With r2SCAN+D4, we obtain for trigonal PtHf2Se4S2 (space group P3m1) (temperature: 300) a lattice thermal conductivity in r2SCAN with dispersion forces at 300 K in the best direction of 23.8 W/(m K), a lattice thermal conductivity in its worst direction at 300 K by the Boltzmann equation in r2SCAN of 0.57 W/(m K), a ratio of the lattice thermal conductivity in r2SCAN with dispersion forces at 300 K in the best direction to that in the worst of 42.0, a mean lattice thermal conductivity with one isotope of each element at 300 K by the Boltzmann equation in r2SCAN of 16.48 W/(m K), a mean width of the phonons, as a share of their frequency, in r2SCAN with dispersion forces at 300 K of 1.9 % and a share of the lattice thermal conductivity that is tunnelling between modes at 300 K by the Boltzmann equation in r2SCAN of 1 %.

With r2SCAN+rVV10, we obtain for SnSeS (space group P-3m1) (temperature: 300) a lattice thermal conductivity in r2SCAN with dispersion forces at 300 K in the best direction of 10.9 W/(m K), a mean lattice thermal conductivity with one isotope of each element at 300 K by the Boltzmann equation in r2SCAN of 7.63 W/(m K), a share of the heat-carrying phonons' scattering that is by four-phonon collisions at 300 K by the Boltzmann equation in r2SCAN of 4 % and a free path beyond which half of the heat is carried at 300 K by the Boltzmann equation in r2SCAN of 41.1 nm.

Calculations on β-ZrNI (temperature: 300) with r2SCAN+rVV10 yield a lattice thermal conductivity in r2SCAN with dispersion forces at 300 K in the best direction of 16.0 W/(m K), a lattice thermal conductivity in its worst direction at 300 K by the Boltzmann equation in r2SCAN of 1.94 W/(m K), a ratio of the lattice thermal conductivity in r2SCAN with dispersion forces at 300 K in the best direction to that in the worst of 8.3, a mean lattice thermal conductivity with one isotope of each element at 300 K by the Boltzmann equation in r2SCAN of 11.42 W/(m K), a mean width of the phonons, as a share of their frequency, in r2SCAN with dispersion forces at 300 K of 1.3 % and a share of the lattice thermal conductivity that is tunnelling between modes at 300 K by the Boltzmann equation in r2SCAN of 1 %.

Calculations on 1T-SnSe2 (temperature: 300) with r2SCAN+rVV10 yield a lattice thermal conductivity in r2SCAN with dispersion forces at 300 K in the best direction of 9.7 W/(m K), a mean lattice thermal conductivity with one isotope of each element at 300 K by the Boltzmann equation in r2SCAN of 7.14 W/(m K), a share of the heat-carrying phonons' scattering that is by four-phonon collisions at 300 K by the Boltzmann equation in r2SCAN of 5 % and a free path beyond which half of the heat is carried at 300 K by the Boltzmann equation in r2SCAN of 31.9 nm.

With r2SCAN+rVV10, we obtain for trigonal Tb2CdO2Cl4 (space group P-3m1) (temperature: 300) a lattice thermal conductivity in r2SCAN with dispersion forces at 300 K in the best direction of 10.6 W/(m K), a mean lattice thermal conductivity with one isotope of each element at 300 K by the Boltzmann equation in r2SCAN of 7.33 W/(m K), a share of the heat-carrying phonons' scattering that is by four-phonon collisions at 300 K by the Boltzmann equation in r2SCAN of 8 % and a free path beyond which half of the heat is carried at 300 K by the Boltzmann equation in r2SCAN of 37.0 nm.

With r2SCAN+D4, we obtain for trigonal PtHfSe2S2 (space group P-3m1) (temperature: 300) a lattice thermal conductivity in r2SCAN with dispersion forces at 300 K in the best direction of 40.0 W/(m K), a lattice thermal conductivity in its worst direction at 300 K by the Boltzmann equation in r2SCAN of 0.85 W/(m K), a ratio of the lattice thermal conductivity in r2SCAN with dispersion forces at 300 K in the best direction to that in the worst of 47.1, a mean lattice thermal conductivity with one isotope of each element at 300 K by the Boltzmann equation in r2SCAN of 28.19 W/(m K), a mean width of the phonons, as a share of their frequency, in r2SCAN with dispersion forces at 300 K of 1.3 % and a share of the lattice thermal conductivity that is tunnelling between modes at 300 K by the Boltzmann equation in r2SCAN of 0.0 %.

With r2SCAN+rVV10, we obtain for monoclinic ZrSeS2 (space group Pm) (temperature: 300) a lattice thermal conductivity in r2SCAN with dispersion forces at 300 K in the best direction of 5.4 W/(m K), a mean lattice thermal conductivity with one isotope of each element at 300 K by the Boltzmann equation in r2SCAN of 3.00 W/(m K), a share of the heat-carrying phonons' scattering that is by four-phonon collisions at 300 K by the Boltzmann equation in r2SCAN of 15 % and a free path beyond which half of the heat is carried at 300 K by the Boltzmann equation in r2SCAN of 10.3 nm.

Calculations on trigonal La2PtGeI2 (space group P3m1) (temperature: 300) with r2SCAN+D4 yield a lattice thermal conductivity in r2SCAN with dispersion forces at 300 K in the best direction of 3.4 W/(m K), a lattice thermal conductivity in its worst direction at 300 K by the Boltzmann equation in r2SCAN of 0.42 W/(m K), a ratio of the lattice thermal conductivity in r2SCAN with dispersion forces at 300 K in the best direction to that in the worst of 8.1, a mean lattice thermal conductivity with one isotope of each element at 300 K by the Boltzmann equation in r2SCAN of 2.42 W/(m K), a mean width of the phonons, as a share of their frequency, in r2SCAN with dispersion forces at 300 K of 1.7 % and a share of the lattice thermal conductivity that is tunnelling between modes at 300 K by the Boltzmann equation in r2SCAN of 2 %.

Calculations on monoclinic TaOCl2 (space group C2/m) (temperature: 300) with r2SCAN+rVV10 yield a lattice thermal conductivity in r2SCAN with dispersion forces at 300 K in the best direction of 14.5 W/(m K), a mean lattice thermal conductivity with one isotope of each element at 300 K by the Boltzmann equation in r2SCAN of 10.00 W/(m K), a share of the heat-carrying phonons' scattering that is by four-phonon collisions at 300 K by the Boltzmann equation in r2SCAN of 12 %, a free path beyond which half of the heat is carried at 300 K by the Boltzmann equation in r2SCAN of 30.4 nm, a lattice thermal conductivity along a at 300 K by the Boltzmann equation in r2SCAN of 1.80 W/(m K) and a lattice thermal conductivity along b at 300 K by the Boltzmann equation in r2SCAN of 14.44 W/(m K).

With r2SCAN+rVV10, we obtain for tetragonal LuOBr (space group P4/nmm) (temperature: 300) a lattice thermal conductivity in r2SCAN with dispersion forces at 300 K in the best direction of 7.7 W/(m K), a mean lattice thermal conductivity with one isotope of each element at 300 K by the Boltzmann equation in r2SCAN of 5.45 W/(m K), a share of the heat-carrying phonons' scattering that is by four-phonon collisions at 300 K by the Boltzmann equation in r2SCAN of 14 % and a free path beyond which half of the heat is carried at 300 K by the Boltzmann equation in r2SCAN of 8.6 nm.

With r2SCAN+D4, we obtain for rhombohedral La2GeI2 (space group R-3m) (temperature: 300) a lattice thermal conductivity in r2SCAN with dispersion forces at 300 K in the best direction of 4.6 W/(m K), a lattice thermal conductivity in its worst direction at 300 K by the Boltzmann equation in r2SCAN of 0.58 W/(m K), a ratio of the lattice thermal conductivity in r2SCAN with dispersion forces at 300 K in the best direction to that in the worst of 7.9, a mean lattice thermal conductivity with one isotope of each element at 300 K by the Boltzmann equation in r2SCAN of 3.28 W/(m K), a mean width of the phonons, as a share of their frequency, at 300 K by the Boltzmann equation in r2SCAN of 1.3 % and a free path beyond which half of the heat is carried at 300 K by the Boltzmann equation in r2SCAN of 38.7 nm.

With r2SCAN+rVV10, we obtain for trigonal PdO2 (space group P-3m1) (temperature: 300) a lattice thermal conductivity in r2SCAN with dispersion forces at 300 K in the best direction of 316.5 W/(m K), a ratio of the lattice thermal conductivity in r2SCAN with dispersion forces at 300 K in the best direction to that in the worst of 49.8, a mean lattice thermal conductivity with one isotope of each element at 300 K by the Boltzmann equation in r2SCAN of 263.28 W/(m K), a mean width of the phonons, as a share of their frequency, in r2SCAN with dispersion forces at 300 K of 0.2 %, a share of the heat-carrying phonons' scattering that is by four-phonon collisions at 300 K by the Boltzmann equation in r2SCAN of 4 % and a free path beyond which half of the heat is carried at 300 K by the Boltzmann equation in r2SCAN of 217.9 nm.